DFT results

At the r2SCAN meta-GGA level, CaCu$_2$GaAl (Imm2) shows a computed bandgap of 0.0 eV.
According to HSE06 hybrid DFT, Rb2SiAs2 (Ibam) has a computed bandgap of 1.7 eV.
At the HSE06 hybrid DFT level, ThTeS (Pnma) shows a computed bandgap of 0.7 eV.
At the r2SCAN meta-GGA level, Yb$_7$Ni$_4$InGe$_{12}$ (P4/m) shows a computed bandgap of 0.0 eV.
At the HSE06 hybrid DFT level, Zr$_6$AsCl$_{15}$ (Im$\bar{3}$m) shows a computed bandgap of 1.9 eV.
At the HSE06 hybrid DFT level, C$_{18}$H$_{30}$Ni$_2$O$_{24}$Zn (C2) shows a computed bandgap of 4.5 eV.
At the HSE06 hybrid DFT level, Rb$_2$Th(BO$_3$)$_2$ (R$\bar{3}$m) shows a computed bandgap of 5.7 eV.
At the r2SCAN meta-GGA level, K$_3$Zn$_2$SnF$_9$ (P$\bar{3}$m1) shows a computed bandgap of 3.6 eV.
At the HSE06 hybrid DFT level, ordered CdBr$_{0.5}$Cl$_{1.5}$ (Pm) shows a computed bandgap of 4.4 eV.
At the HSE06 hybrid DFT level, CsK$_2$O (P$\bar{1}$) shows a computed bandgap of 0.0 eV.
According to HSE06 hybrid DFT, Rb$_2$Er$_2$TeS$_6$ (C2/m) (remark: 4f levels left out) has a computed bandgap of 3.1 eV.
At the HSE06 hybrid DFT level, Na$_2$VOF$_4$ (C2/c) shows a computed bandgap of 4.3 eV.